vacant In site near the interface of HfO<sub>2</sub> with In-terminated InAs(001), 0.2 Å into the InAs from interface 2, the lower cation-terminated (001) face of InAs against HfO2, at a site bonded to 2 As + 3 O, Fermi level at the VBM of InAs, against tetragonal In | HISS (remark: one site in one model; includes a wider rearrangement of the stack; the defect moves or rebonds away from this site; a hybrid's energy for a metal is a doubtful reference; not checked against measurements) | formation energy of the defect with charge q = -1 3.21 eV | formation energy of the defect with charge q = -2 4.03 eV
atomic Pt on Si-terminated PtSi(011) (b < a < c setting) with 15.8 Si per nm² preadsorbed, cell cross-section 1.58 nm^2 | r2SCAN+rVV10//rev-vdW-DF2 (remark: the same calculation in rev-vdW-DF2 missed its lab check on clean surfaces; the surface itself rearranges; the search may have missed a lower arrangement of the layer) | formation energy relative to Pt(s) -1.02 eV | change in adsorption energy relative to the clean surface (positive = weaker binding) -1.53 eV
CH<sub>3</sub>CCHC adsorbed on θ-CuAl<sub>2</sub>(101) (Al/Cu-terminated) | RPBE//rev-vdW-DF2 (remark: the same calculation in rev-vdW-DF2 missed its lab check) | reaction energy of formation from gaseous CH<sub>4</sub> and gaseous H<sub>2</sub> 5.84 eV
SiH3 adsorbed on Si-terminated MnP-type RhSi(011) (axes b < a < c) precovered with 4.4 CH2CHCH2 per nm², 1.58 nm² cell | optB88-vdW//rev-vdW-DF2 (remark: the same calculation in rev-vdW-DF2 missed its lab check on clean surfaces) | reaction energy of formation from gaseous SiH<sub>4</sub> and gaseous H<sub>2</sub> -0.59 eV
O_i point defect near the interface of a-SiO<sub>2</sub> on a-InGaZnO<sub>4</sub>, 1.2 Å into the amorphous InGaZnO4 from interface 1, bonded to 1 In + 1 O at charge +2, bonded to 2 Ga + 1 In at charge -2, Fermi level at the VBM of amorphous InGaZnO4, against O2 molecules | hybrid DFT (HSE06) (remark: one site in one model; includes a wider rearrangement of the stack; not converged with the cell's size; not checked against measurements) | formation energy of the defect with charge q = +2 -1.09 eV
Ir(CH2CHCH2)(CO) adsorbed on Ir(100) | rev-vdW-DF2 (remark: this method missed its lab check) | formation energy relative to Ir(s), CH<sub>4</sub>(g), H<sub>2</sub>O(g) and H<sub>2</sub>(g) 2.67 eV
an O vacancy near the interface of amorphous La2O3 on amorphous HfO2, 0.5 Å into the amorphous HfO2 from interface 1, at a site bonded to 2 Hf + 2 La, Fermi level at the VBM of amorphous La2O3, against O2 molecules | hybrid DFT (HSE06) (remark: one site in one model; a lower structure may be missing; not checked against measurements) | formation energy of the defect with charge q = +2 -0.95 eV
Rh(cyclo[CH<sub>2</sub>CH<sub>2</sub>CHCHCH<sub>2</sub>CHCHCH])/Rh(100) | r2SCAN+rVV10//rev-vdW-DF2 (remark: the same calculation in rev-vdW-DF2 missed its lab check) | formation energy relative to Rh(s), CH<sub>4</sub>(g) and H<sub>2</sub>(g) 7.46 eV
an O vacancy near the interface of amorphous Al2O3 on SnO(001), 3.8 Å into the amorphous Al2O3 from interface 2, at a site bonded to 3 Al, Fermi level at the VBM of SnO, against O2 molecules | r2SCAN+rVV10 (remark: one site in one model; not checked against measurements) | formation energy of the defect with charge q = +1 7.44 eV | formation energy of the defect with charge q = 0 6.94 eV
H(ads) on RhAl(110) with Al/Rh termination and 3.0 Cl(ads) per nm² already present, cell cross-section 1.01 nm^2 | optB88-vdW//rev-vdW-DF2 (remark: the same calculation in rev-vdW-DF2 missed its lab check on clean surfaces) | ΔE<sub>form</sub>, H<sub>2</sub>(g) reference -0.46 eV | change in adsorption energy relative to the clean surface (positive = weaker binding) -0.03 eV
interstitial H near the interface of nitrided SiO2 on Si0.75Ge0.25(110) strained to Si, 5.1 Å into the amorphous SiO2 from interface 2, bonded to 1 O at charge +1, bonded to 1 Si at charge -1, Fermi level at the VBM of Si0.75Ge0.25, against H2 molecules | hybrid DFT (HSE06) (remark: one site in one model; not checked against measurements) | formation energy of the defect with charge q = 0 2.30 eV
atomic Si adsorbed on Si-terminated Mo3Si(110) precovered with 17.7 Si per nm², cell cross-section 1.35 nm^2 | r2SCAN+rVV10//rev-vdW-DF2 (remark: the same calculation in rev-vdW-DF2 missed its lab check on clean surfaces; the surface itself rearranges; the search may have missed a lower arrangement of the layer) | reaction energy of formation from gaseous SiH<sub>4</sub> and gaseous H<sub>2</sub> -0.05 eV | change in adsorption energy relative to the clean surface (positive = weaker binding) 0.46 eV
CH3O adsorbed on Ru(0001) precovered with 1.9 (MeCp) per nm², 1.59 nm² cell | RPBE//rev-vdW-DF2 (remark: the same calculation in rev-vdW-DF2 missed its lab check on clean surfaces) | E<sub>f</sub> [CH<sub>4</sub>(g)/H<sub>2</sub>O(g)/H<sub>2</sub>(g) reference] 1.33 eV
near-interface N_O in an a-HfO<sub>2</sub>/a-InGaZn<sub>4</sub>O<sub>7</sub> stack, 2.8 Å into the amorphous HfO2 from interface 2, at a site bonded to 3 Hf + 1 Zn, Fermi level at the VBM of amorphous InGaZn4O7, against N2 molecules and O2 molecules | HISS (remark: one site in one model; not converged with the cell's size; not checked against measurements) | formation energy of the defect with charge q = 0 5.40 eV | formation energy of the defect with charge q = -1 7.65 eV
CHCHCHC adsorbed on Al/Cu-terminated η2-CuAl(001) (axes b < c < a) | rev-vdW-DF2 (remark: this method missed its lab check) | reaction energy of formation from gaseous CH<sub>4</sub> and gaseous H<sub>2</sub> 5.22 eV
AlI<sub>2</sub> on Al-terminated ZrAl<sub>3</sub>(110) with the ZrAl₃-type (D0₂₃) structure | RPBE//rev-vdW-DF2 (remark: the same calculation in rev-vdW-DF2 missed its lab check; some starts fell apart, so it may be short-lived) | formation energy relative to Al(s), HI(g) and H<sub>2</sub>(g) -2.92 eV
interstitially incorporated O close to where the SiO<sub>2</sub> film meets the 4H-SiC(11-20) substrate, 7.4 Å into the 4H-SiC from interface 2, bonded to 1 C + 2 Si at charge +2, bonded to 4 Si at charge -2, Fermi level at the VBM of 4H-SiC, against O2 molecules | HISS (remark: one site in one model; its depth differs with its charge; not checked against measurements) | formation energy of the defect with charge q = -2 6.82 eV
ScCp adsorbed on Al/Sc-terminated Al3Sc(111) precovered with 6.9 Sc per nm², 1.16 nm² cell | r2SCAN+rVV10//rev-vdW-DF2 (remark: the same calculation in rev-vdW-DF2 missed its lab check on clean surfaces) | formation energy relative to Sc(s), CH<sub>4</sub>(g) and H<sub>2</sub>(g) 3.26 eV | change in adsorption energy relative to the clean surface (positive = weaker binding) -0.80 eV
interstitial O near the interface of SiO<sub>2</sub> on Si<sub>0.5</sub>Ge<sub>0.5</sub>(001) strained to Si, 2.4 Å into the amorphous SiO2 from interface 1, bonded to 2 Si at charge 0, bonded to 2 Si at charge -2, Fermi level at the VBM of Si0.5Ge0.5, against O2 molecules | DFT (r2SCAN) (remark: one site in one model; includes a wider rearrangement of the stack; not converged with the cell's size; its depth differs with its charge; not checked against measurements) | formation energy of the defect with charge q = -2 -0.92 eV
CoCl on Co/Si-terminated CoSi(100) in the presence of preadsorbed hydrogen (15.4 × 10¹⁴ atoms/cm²), cell cross-section 1.17 nm^2 | optB88-vdW//rev-vdW-DF2 (remark: the same calculation in rev-vdW-DF2 missed its lab check on clean surfaces; the program warned about an electronic state) | formation energy relative to Co(s), HCl(g) and H<sub>2</sub>(g) -0.55 eV | change in adsorption energy relative to the clean surface (positive = weaker binding) 0.37 eV
adsorbed CCC on Co/Si-terminated CoSi<sub>2</sub>(110) | RPBE//rev-vdW-DF2 (remark: the same calculation in rev-vdW-DF2 missed its lab check) | reaction energy of formation from gaseous CH<sub>4</sub> and gaseous H<sub>2</sub> 6.38 eV
interstitial O near the interface of amorphous HfO2 on amorphous In2O3, 0.3 Å into the amorphous HfO2 from interface 2, bonded to 1 Hf + 2 O at charge +2, bonded to 3 Hf at charge -2, Fermi level at the VBM of amorphous In2O3, against O2 molecules | HISS (remark: one site in one model; not checked against measurements) | formation energy of the defect with charge q = +2 -1.59 eV | formation energy of the defect with charge q = +1 -0.16 eV | formation energy of the defect with charge q = 0 0.48 eV
an O vacancy near the interface of ZrO2/SiO2 on Si(001), 3.7 Å into the amorphous ZrO2 from interface 3, the second interface of SiO2 with ZrO2, at a site bonded to 3 Zr, Fermi level at the VBM of Si, against O2 molecules | DFT (r2SCAN) (remark: one site in one model; not checked against measurements) | formation energy of the defect with charge q = +1 5.94 eV | formation energy of the defect with charge q = 0 6.29 eV
Al(N(CH<sub>3</sub>)<sub>3</sub>) on the Al/Ru-terminated RuAl(110) surface | optB88-vdW//rev-vdW-DF2 (remark: the same calculation in rev-vdW-DF2 missed its lab check) | formation energy relative to Al(s), CH<sub>4</sub>(g), NH<sub>3</sub>(g) and H<sub>2</sub>(g) 0.39 eV